## gas-phase dissociative electron attachment e⁻ + AlH2Et → AlH2⁻ + C2H5
r2SCAN-D4//ωB97X-D3(BJ) results
remark: not checked against measurements
thermochemical threshold energy at 0 K: 2.00 eV

## freestanding Hf0.5Zr0.5O2 membrane with (100) faces and 6 cation layers, derived from the monoclinic P21/c polymorph, alternating Hf and Zr planes, 2 O adsorbed as peroxide on each surface per 27 Å² cell
r2SCAN+rVV10 results
remark: not checked against measurements
effective coordination number in cation layer 1 (counted from the surface, mean of both faces): 6.4
effective coordination number in cation layer 2 (counted from the surface, mean of both faces): 6.6
effective coordination number in cation layer 3 (counted from the surface, mean of both faces): 6.7

## a-InGaZnO4 at a low density of 5.24 g/cm³, O atom (bonded to 2 Ga and 1 Zn; to 1 In, 1 Ga and 1 Zn without the defect; 3.00 Å from the defect) at interstitial H (charge -1; as a hydroxyl; nearest metals Zn at 2.6 Å, In at 2.7 Å, In at 2.7 Å, Ga at 3.0 Å and Ga at 3.3 Å)
LAK on r2SCAN geometries results
remark: such values missed their lab check; a learned potential made the glass; metals trap two of the electrons, and in HSE06 such forms are almost never as stable as charge +1; includes a lasting rearrangement of the glass
quadrupole coupling C_Q of ¹⁷O: 5.92 MHz

## aqueous-phase silicon–oxygen bond scission by HF in silicon oxynitride modeled as the Si(OSiH3)2(NH2)-OSiH3 cluster, explicit solvation by 3 further H2O, 1 mol dm⁻³ etchant, by an associative mechanism
ωB97M-V/SMD//B3LYP-D4 results
remark: this method missed its lab check; the change with temperature is unreliable; probably overstates the barrier, as another protonated group would leave first
Gibbs energy barrier at 80 °C (largest rise from the reactants or any minimum reached first): 49.2 kJ/mol
log10 of the Eyring rate per bond in s⁻¹ (80 °C, 1 mol/L of etchant): 5.6

## layered hexagonal GaN alloyed with Yb (16.7% of the cation sublattice), flat layers imposed, no applied stress, one SQS realization with cell contents Ga40Yb8N48
r2SCAN+rVV10 results
mean Bader charge of Ga: 1.67 e
mean Bader charge of Yb: 1.95 e
mean Bader charge of N: -1.72 e

## cubic zinc monoselenide (#216), CTB on (111), rotational twin, εxx = εyy = +2% (x, y in the twin plane), one twin every 36 Å
HSE06 on r2SCAN geometries results
remark: not checked against measurements
calculated band gap without the fault: 2.171 eV

## Ru (0001), bare, Hf(NO3)4 adsorbed on a full inhibitor layer of aniline (bound by aniline → C6H6N* + ½ H2; 1.9 per nm²), 1.57 nm² surface unit cell, gas-phase pressure of 10 Pa
transition-state theory on optB88-vdW//r2SCAN+rVV10 results
remark: not checked against measurements; with estimated vibrations
log10 of the equilibrium fractional coverage by the intact molecule, ignoring reactions (250 °C): 0.0

## aqueous [Cu(C5H7NO4)(H2O)3] complex, square pyramidal, doublet, ligand bound by 1 amine N and 1 carboxyl O; ligand, in any protonation state: L-glutamate
ωB97M-V/SMD//B3LYP-D4 with no outer waters results
HOMO energy: -9.882 eV
LUMO energy (may be a diffuse state): -0.600 eV
continuum solvation energy: -177.3 kJ/mol
dipole moment: 11.80 D

## cleavage of HBr* to Br* + H* on Mo(110) with a preadsorbed N adlayer of areal density 8.0 nm⁻², supercell area of 1.12 nm²
optB88-vdW//rev-vdW-DF2 results
remark: the same calculation in rev-vdW-DF2 missed its lab check on clean surfaces' barriers; the layer rearranges into a higher form than its reference, and a lower one may exist; the barrier may be far too high, as the top wasn't joined to the reactant; no saddle, as the path falls straight to the products
energy of the proposed path's top above the adsorbed reactant: 0.56 eV
energy of the proposed path's top above the separately adsorbed products: 1.71 eV

## monoclinic zirconium(IV) oxide, Mg-on-Zr substitution adjacent to a Cl-on-O substitution, charge +3, at a 3-fold site of O, C1 symmetry, atom: the defect's Cl, with 2 O, 1 Mg and 3 Zr as neighbours
PBEsol at r2SCAN's lattice results
single-atom (Einstein) wavenumber (stiffest axis, with all other atoms held): 432 cm-1

## gas-phase dissociative electron attachment e⁻ + Zr(NEtMe) → Zr⁻ + NEtMe
ωB97M-V//ωB97X-D3(BJ) results
remark: not checked against measurements; a ground state's spin is unsure; an atom's spin-orbit lowering may be too small
thermochemical threshold energy at 0 K: 3.09 eV

## polar orthorhombic ZrO2 (space group 29) with a cation-site Sn fraction of 18.8%, no applied stress, one SQS realization with cell contents Zr26Sn6O64
r2SCAN+rVV10 results
density: 6.259 g/cm³
effective polar phonon frequency: 294 cm-1

## electron-impact cracking of SF5Cl gas to SF4Cl⁺ + F + 2e⁻
CCSD(T)//ωB97X-D3(BJ) results
remark: not checked against measurements
thermochemical threshold energy at 0 K: 13.26 eV

## gas-phase dissociative ionization e⁻ + AlMe3(NH3) → AlMe3⁺ + NH3 + 2 e⁻
CCSD(T)//ωB97X-D3(BJ) results
remark: not checked against measurements
thermochemical threshold energy at 0 K: 9.97 eV

## cubic diindium trioxide, Ge-on-In substitution adjacent to a C-on-O substitution, q = +3, 6-fold coordinated In site, host In–O bond lengths 2.13–2.23 Å
r2SCAN meta-GGA results
Bader charge of In (one atom 3.6 Å from the defect's centre): 1.94 e
Bader charge of O (one atom 3.7 Å from the defect's centre): -1.27 e
Bader charge of O (one atom 3.8 Å from the defect's centre): -1.27 e
Bader charge of O (one atom 3.9 Å from the defect's centre): -1.27 e
Bader charge of In (one atom 4.0 Å from the defect's centre): 1.93 e
Bader charge of In (one atom 4.2 Å from the defect's centre): 1.92 e

## O2 adsorption complex on hydroxylated rutile SnO2(110) (4.7 terminal OH/nm², 4.7 bridging OH/nm²), intact molecule, surface coverage 0.78 nm^-2
HSE06-D3//r2SCAN+rVV10 results
remark: not checked against measurements; depends on the slab's thickness
adsorption energy (negative if bound): -0.12 eV